DFT results

[SG4] (0 0 1) Co1 Si1 Zr1 surface (Pnma), 10.6 Å slab (remark: doubtful: it includes the strain energy of another functional's geometry): E_surf = 2.86 J/m²
[r2SCAN+D3(BJ)] SnZrNb2S8 (P2/m), neutral Nb interstitial, 24-atom cell: average DOS within approximately ±0.4 eV of the Fermi level = 0.470 states/eV per atom
[r2SCAN+D3(BJ)] Hf3 Se4 Te2 (P3m1), neutral Te vacancy (site 2 of 2), cell size N_atoms = 36: average DOS within approximately ±0.4 eV of the Fermi level = 0.251 states/eV per atom
[HSE06 hybrid DFT] C4 Ti2 V1 W1 (P-1), Cr on the W site, on 1 of 4 sublattice sites (remark: doubtful: it includes the strain energy of another functional's geometry): energy of substitution = 0.38 eV
[r2SCAN meta-GGA] Ge3 Pd6 Sr2 (P31m): length of lattice vector a = 7.559 Å, cell parameter along the c axis = 4.327 Å
[r2SCAN meta-GGA] Ga2 Se6 Zn3 (R3), B on the Zn site, on 1 of 9 sublattice sites: theoretical largest energy gap near the Fermi level = 1.522 eV, theoretical HOMO-LUMO gap = 0.000 eV
[r2SCAN meta-GGA] Ge2 S7 Se1 Si1 Sn1 (P1): effective mass of electrons = 1.04 m_0
[r2SCAN meta-GGA] Si1 Ta1 Ti1 (P4/nmm): length of lattice vector a = 3.591 Å, cell parameter along the c axis = 7.215 Å, density = 9.169 g/cc, mean nearest-neighbour (NN) spacing = 2.600 Å, separation of the closest pair of atoms = 2.539 Å
[GGA-PBEsol] Mg1 Pb3 S3 Se1 (P1), neutral Pb vacancy (site 2 of 3), relative to the pure elements, supercell of 32 atoms: energy of formation = 2.17 eV
[r2SCAN meta-GGA] As1 Ga1 Hf4 N2 (P-6m2), neutral antisite Ga on the Hf sublattice (site 1 of 2), cell size N_atoms = 32: average DOS within approximately ±0.4 eV of the Fermi level = 0.303 states/eV per atom
[HSE06 hybrid DFT] (1 1 0) Br4 Cl2 Re1 Tl2 surface (C2/m), 17.2 Å slab (remark: not the ground state): EA = 4.31 eV
[r2SCAN meta-GGA] As1 Cr3 Cu2 S8 (R-3m), neutral antisite Cr on the Cu sublattice, cell size N_atoms = 28: mean outward displacement of first-shell atoms from the defect site = 0.007 Å, displacement d_max of the most displaced host atom = 0.140 Å
[r2SCAN meta-GGA] As3 Te1 Y4 (Pmmm), neutral Y vacancy (site 2 of 3), cell size N_atoms = 32: mean outward displacement of first-shell atoms from the defect site = -0.001 Å, displacement d_max of the most displaced host atom = 0.149 Å
[OFR2] Ge3 O4 Se2 (P1) (remark: doubtful: the cell and its end members may not have kept one structure): alloy formation enthalpy from the P3121 parent compounds GeO2 and GeSe2 = 61.06 meV/atom
[r2SCAN+D3(BJ)] Bi3 S2 Te1 (P-3m1): length of lattice vector a = 4.193 Å, cell parameter along the c axis = 23.62 Å
[MS-PBEl] Pt2 S3 Se5 Sn2 (P3m1), neutral Sn vacancy (site 2 of 2), relative to the pure elements, supercell of 48 atoms (remark: doubtful: it includes the strain energy of another functional's geometry): energy of formation = 3.85 eV
[GGA-PBEsol] Ta3Nb4Co6 (R-3m), (10-11) surface, 4.2 Å film: net magnetic moment μ = 0.20 Bohr magnetons per atom
[DFT-LDA] (1 0 0) Ni4 Sb2 Y1 surface (P4_2/mnm), 11.1 Å slab: average DOS within approximately ±0.2 eV of the Fermi level = 0.913 states/eV per atom
[GGA-PBEsol] Ba4 Ca1 Zn1, (101) film, approximately 8 Å thick, indexed in the ordered unit cell, with Sr on the outermost Ba sites: mean nearest-neighbour (NN) spacing = 3.484 Å
[r2SCAN meta-GGA] Cu2Al2S3Se (C2), Co substituting for Cu, 1 in 8: total spin magnetic moment of the cell = 2 μB, maximum site-projected spin moment = 1.786 μB
[r2SCAN meta-GGA] (0 1 0) P1 S4 Sc5 surface (Immm), 10.3 Å slab: average DOS within approximately ±0.2 eV of the Fermi level = 0.608 states/eV per atom
[r2SCAN+D3(BJ)] CsAcS2 (R-3m), P substituting for S, 1 in 14: total spin magnetic moment of the cell = 1 μB, maximum site-projected spin moment = 0.660 μB
[r2SCAN meta-GGA] Ag2 Ir1 Zn8 (Immm): average DOS within approximately ±0.4 eV of the Fermi level = 0.242 states/eV per atom
[GGA-PBEsol] Al5 Cu1 Mn4 (P4/mmm), neutral antisite Al on the Mn sublattice (site 2 of 2), relative to the pure elements, supercell of 40 atoms: energy of formation = 0.55 eV
[GGA-PBEsol] Cs2AgBiCl6 (I4/m), (100) surface, 3.8 Å film: E_vac − E_F = 5.25 eV
[r2SCAN+D3(BJ)] Hf1 S10 Ti4 (P-3m1), neutral S vacancy (site 3 of 5), cell size N_atoms = 45: mean outward displacement of first-shell atoms from the defect site = 0.325 Å, displacement d_max of the most displaced host atom = 0.349 Å
[vdW-DF-cx] Hf3 Se7 Te1 Zr1 (P3m1), neutral Se vacancy (site 5 of 7), relative to the pure elements, supercell of 36 atoms (remark: doubtful: it includes the strain energy of another functional's geometry): energy of formation = 3.97 eV
[r2SCAN meta-GGA] As2 Ba5 (C2/c): formation energy from the elements = -0.90 eV atom⁻¹
[r2SCAN meta-GGA] Mo6 Nb5 Ta1 (C2/m), Mn on the Nb site (site 3 of 3), on 1 of 10 sublattice sites: energy of substitution = 1.29 eV
[GGA-PBEsol] Ni2 Si4 Ti3 (C2/m): formation energy from the elements = -0.78 eV atom⁻¹
[DFT-LDA] Hf3 Ti2 W1 (Cmmm): average volume per atom = 18.1 A^3/atom
[N12] Fe2Co3, (0001) film, about 8 Å thick ({111} on the underlying cubic axes), with Mn for the outermost Co: net magnetic moment μ = 2.37 Bohr magnetons per atom